Simulation summary

## surface reaction N2O(ads) → NO(ads) + N(ads) on Rh(111) precovered with 1.9 ethylcyclopentadienyl groups per nm², surface cell area 1.57 nm²
optB88-vdW//rev-vdW-DF2 results
remark: not checked against measurements
energy change of the surface reaction, each species adsorbed on its own: -1.61 eV

## uncharged 180° domain wall in an SnS-type monolayer of Ge2SSe (Ge and S above, Ge and Se below), domain period of 6 cells (two walls), walls started on rows of upper-side metal atoms
r2SCAN+rVV10 results
remark: not checked against measurements; the wall may be at a saddle, and functionals differ widely
domain wall formation energy (< 0 when stripe domains are lower in energy): 217.98 meV/Å
polar displacement ratio u_max/u_0 (peak between walls over uniform layer): 1.08

## CoSi2 [Fm-3m], K on Co's site, rich limits set by the pure elements or spontaneous vacancies, ignoring other compounds
PBEsol on r2SCAN geometries results
remark: not checked against measurements
defect formation energy of dissolved K, Co-rich chemical potentials, bulk K reference: 6.87 eV
defect formation energy of dissolved K, Si-rich chemical potentials, bulk K reference: 5.13 eV

## gold dialuminide (AuAl2) [No. 225], vacancy-mediated migration of indium, replacing aluminum, with an aluminum-site vacancy as its partner
r²SCAN results
remark: not checked against measurements
vacancy–solute binding energy, positive for attraction: 0.19 eV

## nitrogen-containing SiO2 on the ±(0001) surfaces of 4H-SiC, C atom (bonded to 4 Si at 1.78 to 1.87 Å; 2.7 Å from the defect's centre; 1.6 Å into the 4H-SiC from the interface at the Si face (0001) of 4H-SiC) at interstitial H (charge +1; 1.1 Å into the amorphous SiO2 from the interface at the Si face (0001) of 4H-SiC) in a stack
PBEsol ΔSCF on HSE06 geometries results
remark: atoms' shifts narrowly missed their lab check; one small model of the interface
C 1s core-level shift (CLS) referenced to the average binding energy inside the 4H-SiC with the defect absent: 0.24 eV
initial-state contribution to the C 1s core-level shift relative to the mean line position inside defect-free 4H-SiC: 0.18 eV
core-hole screening component of the carbon 1s XPS shift from the mean peak position inside the 4H-SiC without the defect: 0.06 eV

## magnesium monoxide (MgO), boron-gallium pair (B_{Mg}–Ga_{Mg}), charge +2, Cs symmetry, local vibrational mode: the highest of 4
r²SCAN results
remark: its lab check passed, but had no case like this
harmonic wavenumber: 1150 cm-1
mode wavenumber in the harmonic approximation (defect B as B-10 rather than B-11): 1192 cm-1

## t-phase Hf0.5Zr0.5O2 (space group P42/nmc) with 6.25 cation% Al and 6.25 cation% P, fully relaxed, single Hf14Zr14Al2P2O64 SQS
HSE06 on r2SCAN+rVV10 geometries results
remark: not checked against measurements; the tetragonal cell is distorted, and is tetragonal only on average
HOMO offset relative to the polar orthorhombic Pca2_1 phase, with levels aligned at the anions: -0.20 eV
ΔE_CBM vs polar Pca21 phase (anion alignment): 0.15 eV

## F diffusion along the coincidence interface of Ru(0001) with Si-terminated 3C-SiC(111), surface cell ratio 4:3, misorientation 30°, ε1 = 1.4% and ε2 = 1.4% in SiC
r²SCAN results
remark: this method missed its lab check; an idealized interface; not relaxed in its magnetic state
activation energy difference relative to bulk diffusion, along the easiest direction: -0.03 eV
activation enthalpy of s·δ·D_gb relative to volume diffusion, lowest-energy direction: -3.06 eV

## the reaction CO* → C* + O* on Si-terminated NiSi2(111) precovered with 15.6 Si per nm², 1.15 nm² cell
r2SCAN+rVV10//rev-vdW-DF2 results
remark: the same calculation in rev-vdW-DF2 missed its lab check on clean surfaces' barriers; the barrier may be too high, as the path starts above the reactants' lowest state; the surface itself rearranges
reaction barrier measured from the adsorbed reactant: 0.89 eV
transition-state energy relative to the gas-phase reactant: 0.77 eV

## amorphous oxide with a metal composition of In:Ga:Zn = 2:1:3, O atom (neighbours Ga at 1.85 Å (which has 4 O), In at 2.19 Å (6 O), In at 2.24 Å (6 O), In at 2.39 Å (6 O)), melt-quench model no. 1, without defects, 1 eV smearing, energy calibration from the experimental ZnO peak position
r2SCAN with half a core hole results
remark: not checked against measurements; a learned potential made the glass
O K-edge XANES peak height (absolute cross section, peak 1 of 3): 1.27 Mb
O K-edge XANES peak height (absolute cross section, 2nd of 3 peaks): 1.09 Mb
O K-edge XAS peak height (absolute cross section, 3rd of 3 peaks): 0.84 Mb

## amorphous In-Ga oxide (In:Ga = 1:5), Ga atom (bonded to 4 O; 3.81 Å from the defect) at interstitial H (charge -1; as a hydroxyl; nearest metals Ga at 2.5 Å, In at 2.7 Å, Ga at 2.7 Å, Ga at 2.9 Å and Ga at 2.9 Å)
r²SCAN results
remark: not checked against measurements; a learned potential made the glass; metals trap two of the electrons, and in HSE06 such forms are almost never as stable as charge +1; without the cell's charged background, about 0.2 eV higher per unit of positive charge; with the core hole its sign may differ
Ga 1s binding energy shift without final-state effects, relative to the Ga average in the defect-free film: -0.15 eV
initial-state chemical shift of the Ga 1s XPS binding energy from the same atom's defect-free value: -0.05 eV

## m-zirconium(IV) oxide, osmium substitutional on zirconium (Os_{Zr}), charge +2, spin 1, about C1 symmetry, nucleus: O with 1 Os at 2.01 Å and 3 Zr at 2.21 to 2.35 Å, 2.01 Å from the atom with the most spin
HSE results
isotropic ¹⁷O HFCC: -3.47 MHz
¹⁷O dipolar hyperfine coupling T (A∥ = a_iso + 2T): -4.37 MHz
¹⁷O quadrupole coupling constant: -5.90 MHz
asymmetry parameter of the electric-field-gradient (EFG) tensor: 0.20
∫(ρ↑ − ρ↓) dV over the atom's Voronoi cell: 0.068 electrons
l = 0 projected spin population in the atom's PAW sphere: 0.001 electrons